DFT results

- triclinic Ba2CN2BrCl in P1, triclinic: HSE06 calculated band gap 5.09 eV
- NiVO4 in C2/m, (001) surface, 12.0 Å film: HSE06 (remark: doubtful) calculated band gap 0.22 eV